When the (0001) face of hexagonal BiNa3 in P6_3/mmc (slab thickness = 4.8 Å) is calculated with HSE06 hybrid DFT, the electron affinity is 2.39 eV.

We ran HSE06@PBE on the (010) face of HfZrO4 in P2_1/m (slab thickness = 5.2 Å) and found that its electron affinity is 1.90 eV.